Calculated properties

compound	symmetry	system	theory	remark	E_vac − EF [eV]
Al2Ni2PtRu	-	(110)-oriented slab, approximately 8 Å thick, with Cu on the outermost Al sites	r2SCAN	doubtful: the cell isn't fully relaxed	4.95
Zr3NO	R-3	(0001) surface, 15.6 Å film	SOGGA	-	4.06
(11-20)-oriented Al2IrLa surface	R3m	t_film = 10.9 Å	PBEsol	-	3.87
CoRuY2	-	(110)-oriented slab, approximately 7 Å thick, with Pt on the outermost Co sites	r2SCAN	doubtful	3.58
(110)-oriented L21 InPd2Ti surface	-	t_film = 11.2 Å	r2SCAN	-	4.33
Ta2Te3	P21/m	ultrathin sheet, 1 ML	r2SCAN+D3(BJ)+SOC	-	4.46
Fe5As	Cmmm	(010) surface, 17.8 Å film	HSE06	doubtful	4.56
(110)-oriented disilicon carbide surface	I41/amd	t_film = 6.9 Å	BLYP	-	4.68
Ti4InSiC2	P-6m2	(11-20) surface, 6.1 Å film	r2SCAN+SOC	-	3.25
(101)-oriented Al2CuSe4 surface	I-42m	t_film = 14.3 Å	SOGGA	-	5.67
NiCo2Si3	-	(11-20)-oriented slab, approximately 8 Å thick, {110} in cubic notation	PBEsol	-	4.90
tolbachite (copper(II) chloride)	-	ultrathin sheet, 1 ML	LDA	doubtful	6.87
(10-10)-oriented Ni3Co surface	R-3m	t_film = 4.2 Å	HSE06	doubtful: the cells may be in different spin or electronic states, so their differences needn't come from the stated change	4.29
CeTeCl	-	(001) film, about 8 Å thick, with Se for the outermost Te	PBEsol+SOC	-	4.61
(100)-oriented NiRhLaP2 surface	P4/nmm	t_film = 8.1 Å	HSE06	-	3.96
(100)-oriented CoIrSrB2 surface	I-4m2	t_film = 3.7 Å	r2SCAN+rVV10	doubtful	4.67
(110)-oriented TiHf2Mg2 surface	I4/mmm	t_film = 6.4 Å	PBEsol	-	3.72
(110)-oriented LaCa3Ge2 surface	Pmc21	t_film = 12.7 Å	r2SCAN+D3(BJ)-ATM	-	3.35
(11-20)-oriented Pd2LaSrAs2 surface	P-3m1	t_film = 4.3 Å	mTASK	-	3.15
(110)-oriented CrW4V5 surface	P4/mmm	t_film = 8.5 Å	r2SCAN	-	4.86
La2PtSn2	C2/m	(010) surface, 9.3 Å film	rev-vdW-DF2	-	3.62
(110)-oriented Ru3GeSi2 surface	P4/mmm	t_film = 4.2 Å	PBEsol	-	4.83
(100)-oriented Zn3Ni2Hf2 surface	C2/m	t_film = 8.2 Å	PBEsol	-	3.90
(001)-oriented Nb3TaO8 surface	Immm	t_film = 10.5 Å	PBEsol	-	3.81
(110)-oriented Mo2NbTi surface	Fm-3m	t_film = 8.9 Å	r2SCAN	-	4.51
(10-10)-oriented dizirconium silicide surface	P-62m	t_film = 12.7 Å	HSE06	-	3.55
(100)-oriented Cu3Ag2 surface	P4/mmm	t_film = 4.2 Å	HSE06	-	4.16
(100)-oriented Cu9ScCa2 surface	C2/m	t_film = 12.2 Å	PBEsol	-	3.37
(101)-oriented Pt2Fe surface	I41/amd	t_film = 7.6 Å	r2SCAN	-	5.02
NiCu	R-3m	(10-11) surface, 6.4 Å film	HSE06	-	4.21
(100)-oriented Fe4ZrSi2 surface	P42/mnm	t_film = 6.8 Å	HSE06	doubtful	4.69
(11-20)-oriented CrLaAs2 surface	R-3m	t_film = 4.0 Å	HSEsol	-	3.85